When S substituting for N in Ta2CN [Cmc21] (1 in 8) is calculated with PBEsol, the substitution energy E_sub is 1.14 eV. When substitutional Na on the Zr site in AgZrHf [I4mm, No. 107] (1 in 9) is calculated with r²SCAN+rVV10+SOC, the DOS within ~0.4 eV of EF is 0.577 states/eV per atom. We ran PBEsol on a neutral missing O atom (next to 2 Zr) in TaZr2Ba3O9 [P-3m1, No. 164] (30-atom cell, from the pure elements) and found that its formation enthalpy is 6.65 eV. We ran r2SCAN on a (001)-oriented Rh5Cr2 surface [C2/c, No. 15] (10.1 Å film) (remark: doubtful) and found that its E_surf is 1.99 J m⁻². When a neutral missing O atom (site 2 of 2) in silver antimonate [C2/m, No. 12] (30-atom cell, from the pure elements) is calculated with PBEsol, the formation enthalpy is 2.89 eV. When a neutral missing Ge atom (site 1 of 2) in Si4CGe3 [Pmm2, No. 25] (32-atom cell) is calculated with r2SCAN, the avg. 1NN radial relaxation around the defect (+ outward, − inward) is -0.302 Å and the largest host-atom relaxation distance is 0.604 Å. We ran HSE06 on a (10-10)-oriented ZnCd5S2Se4 surface [P31m, No. 157] (6.3 Å film) and found that its electron affinity χ is 3.63 eV. When Si substituting for Al (site 2 of 3) in InAl3Te4 [P63mc] (1 in 18) is calculated with HSE06+D3(BJ) (remark: doubtful), the theoretical largest Eg near the Fermi energy is 0.853 eV, the net spin magnetisation per cell is 0.500 Bohr magnetons and the maximum local spin moment is 0.046 Bohr magnetons. When O substituting for C (site 2 of 2) in Mo2C [P-31m] (1 in 9) is calculated with r2SCAN, the DOS within ~0.4 eV of EF is 0.626 states/eV per atom. When substitutional Ti on the Hf site in Zn4FeHf [F-43m, No. 216] (1 in 4) is calculated with r2SCAN, the unit-cell parameter a is 6.910 Å, the average bond length at the dopant site (16 nearest neighbors) is 2.876 Å and the relative change in volume per atom is -1.142 %. We ran PBEsol on substitutional Na on the Ba site in rhombohedral TaBiBa2O6 (1 in 6) (remark: doubtful: the moment doesn't fit the electron count, so bands are partly filled on this k-mesh) and found that its net spin magnetisation per cell is 0.568 Bohr magnetons and its maximum local spin moment is 0.050 Bohr magnetons. We ran PBEsol on a (100)-oriented USbS surface [P4/nmm, No. 129] (10.0 Å film) and found that its magnetization M is 0.79 μB/atom. When substitutional Cu on the Ir site in Al9Ir2Ca [P6/mmm, No. 191] (25% Cu) is calculated with LDA, the DOS within ~0.4 eV of EF is 0.263 states/eV per atom. We ran LDA on substitutional I on the At site (2-fold site) in a sheet of LaAt3 (1 in 24) (remark: doubtful: it includes the strain energy of another functional's geometry) and found that its substitution energy E_sub is -0.59 eV. When AuAgMg2O4 [Cmmm, No. 65] is calculated with MS0, the theoretical energy band gap is 0.00 eV. When a (0001)-oriented Zn3YMg3 surface [P6_3/m, No. 176] (6.8 Å film) is calculated with N12-SX, the theoretical energy band gap is 0.00 eV.